r2SCAN gives LiSr2TcO6 (I4/m) a modulus of rigidity of 41 GPa and a Young's modulus E of 109 GPa.